{"formula": "Ca3Mg7Ag4", "sg": "C2/m", "case": "Zn incorporated on the Mg sublattice (Zn(Mg)) (site 4 of 4), 1 out of 21", "xc": "DFT-PBEsol", "substitution energy [eV]": -0.01}
{"formula": "ordered Ta0.5Nb2.5Ir", "sg": "P-4m2", "xc": "BEEF-vdW", "density of states within about 0.4 eV of the Fermi energy [states/eV per atom]": 0.757}